Simulation summary

Formula  Symmetry  Case  Method  Remark  Result
TiSi$_2$ (titanium disilicide)  Fddd  B randomly substituted for Si, mean over directions with stationary atoms, defect-to-lattice-site ratio 2.9:100, or 4% of the silicon positions  LDA + Kubo-Greenwood on PBEsol geometries  not checked against measurements; over 15% unsure, as the sampled cells differ; the extrapolation to zero broadening is over 20% unsure; may be somewhat high, as the method gives the perfect crystal a resistivity too  residual (zero-temperature) resistivity 8.5 μΩ-cm; ratio of residual resistivity ρ$_0$ to defect content 3.0 μΩ cm per % of sites
V_O defect in amorphous In-Ga oxide, In/Ga = 1/2  -  E$_F$ at the CBM, referenced to ½O$_2$  HSE06 (relaxed in HSE06)  a learned potential made the glass; not checked against measurements  standard deviation across samples of the minimum formation energy over all sites, charge +2 0.22 eV; standard deviation across samples of the minimum formation energy over all sites, charge 0 0.17 eV
diamond cubic Si  Fd-3m  Cr on Si's site, charge -1, spin 3/2, about C3v symmetry, nucleus: Si with 4 Si at 2.32 to 2.36 Å, 3.8 Å from the atom with the most spin, mean of 3 alike  PBEsol on HSE06 geometries  the isotropic part lacks core polarization  ²⁹Si isotropic hyperfine coupling constant -5.01 MHz; silicon-29 dipolar hyperfine coupling constant (A∥ − A$_{iso}$)/2 0.05 MHz
dehydrated a-SiO$_2$ (strained, exposed Si sites, 1.4 free OH nm⁻²)  -  surface Si atom (bonded to 4 O, and to O of the adsorbate; 1.5 Å below the adsorbate-free surface's top heavy atom) beside intact adsorbed acetic acid, areal coverage of 0.69 per square nanometer  HSE06 ΔSCF on r2SCAN+rVV10 geometries  its lab check passed, but had no case like this; one small patch, and a learned potential made the glass; the surface is metastable, as it has a lower form; at best metastable, as a reacted form is lower  Si 2p3/2 core-electron binding energy (CEBE) from the adsorbate-free substrate's vacuum level on a scale anchored to one measured line 109.79 eV; Si 2p3/2 core-level shift with respect to the substrate line 0.94 eV
amorphous In-Ga-Zn oxide (In:Ga:Zn = 2:1:1)  -  In atom (with a share of the trapped electrons; neighbours O at 2.05, 2.13, 2.23 and 2.33 Å; nearest metal In at 2.72 Å; 5.37 Å from the defect) at interstitial H (charge -1; as a hydroxyl; nearest metals Zn at 2.5 Å, Zn at 2.6 Å, Ga at 2.7 Å, In at 2.8 Å and Ga at 3.0 Å)  r2SCAN meta-GGA  such values missed their lab check, which had only other elements; a learned potential made the glass; the structure isn't a minimum in HSE06; metals trap two of the electrons, and in HSE06 such forms are almost never as stable as charge +1; includes a lasting rearrangement of the glass  ¹¹⁵In NMR quadrupolar coupling parameter C_Q -209 MHz; quadrupolar asymmetry parameter η$_Q$ 0.67
gas-phase proton-transfer reaction AlH(CH$_3$)$_2$ + CH$_3$OH → Al(CH$_3$O)(CH$_3$)$_2$ + H$_2$  -  -  PW6B95-D3(BJ)//ωB97X-D3(BJ)  -  ΔH$_{rxn}$ at 298 K -132.5 kJ mol⁻¹
amorphous In-Zn-O with In:Zn = 1:1  -  O atom (bonded to 4 In; 3.84 Å from the defect) at an O vacancy holding one H (charge +1; as H on metal; the missing O was bonded to 4 In; nearest metals In at 2.1 Å, In at 2.2 Å, In at 2.8 Å, Zn at 3.2 Å and In at 3.2 Å)  LAK on r2SCAN geometries  such values missed their lab check; a learned potential made the glass; includes a lasting rearrangement of the glass  nuclear quadrupole coupling constant C_Q of ¹⁷O 2.58 MHz
Pd on Ta's site in amorphous Ru50Ta50  -  mean over sites  r2SCAN meta-GGA  not checked against measurements; a learned potential made the glass; only 2 sites gave a value; sites were chosen for an easy hop of the host's atom  vacancy binding energy, E$_b$, with a neighbouring Ta vacancy (positive if attractive) 0.03 eV; E$_m$ (hop into adjacent Ta vacancy) 1.06 eV
Al$_3$Sc (scandium trialuminide)  Pm-3m  silicon on the aluminum sublattice at an SISF on (111), displacement vector 1/3[-1-12]  r2SCAN meta-GGA  not checked against measurements  segregation energy at the site closest to the fault plane (negative = bound) -0.139 eV; change in fault energy per 1% of sites, estimated for a dilute random solid solution -3.1 mJ/m²
the gas-phase ion-pair formation e⁻ + Hf(OMe)4(PH3) → Hf(OMe)3(PH3)⁺ + OCH3⁻ + e⁻  -  -  ωB97M-V//ωB97X-D3(BJ)  not checked against measurements  0 K thermochemical threshold energy 8.02 eV
gaseous TaEtCl  -  name: chloro(ethyl)tantalum  ωB97X-D3(BJ)  a ground state's spin is unsure  zero-point vibrational energy (ZPVE) 1.725 eV
a-InGaZnO$_4$ obtained at a quenching rate of 270 K ps⁻¹  -  O atom (bonded to 2 In, 1 Ga and 1 Zn; to 2 In and 1 Ga without the defect; 2.05 Å from the defect) at an O vacancy holding one H (charge -1; as H on metal; the missing O was bonded to 1 In, 1 Ga and 1 Zn; nearest metals Zn at 1.5 Å, Ga at 2.0 Å, In at 2.8 Å, In at 3.2 Å and Ga at 3.3 Å)  LAK on r2SCAN geometries  such values missed their lab check; a learned potential made the glass; it may ionize in a larger cell; metals trap two of the electrons, and in HSE06 such forms are almost never as stable as charge +1  nuclear quadrupole coupling constant C_Q of ¹⁷O 2.89 MHz
gaseous GaMe2(SiMe3)  -  name: dimethyl(trimethylsilyl)gallium  ωB97M-V without VV10//ωB97X-D3(BJ)  -  magnitude of the dipole moment 0.40 D
gas-phase dissociation Ru(allyl)Cl(CO)3 → RuCl(CO)3 + allyl  -  -  B2GP-PLYP-D3(BJ)//ωB97X-D3(BJ)  not checked against measurements  0 K bond dissociation energy 2.90 eV
V_O defect in amorphous In-Zn oxide, In/Zn = 2/1  -  average of 6 sites, O surrounded by 3 In + 1 Zn  HSE06 hybrid DFT  a learned potential made the glass; not checked against measurements; the RPA puts such levels lower in energy; leaves out sites that trap nothing; some of its traps are shallow in r2SCAN, and may ionise in a larger cell  E$_{CBM}$ − E(+2/0) with both charge states at the same site -0.60 eV
loss of CF$_3$ from Hf(CF$_3$)Cl$_3$ to give HfCl$_3$ in the gas phase  -  -  PBE0-D3(BJ)//ωB97X-D3(BJ)  not checked against measurements  0 K bond dissociation energy 3.01 eV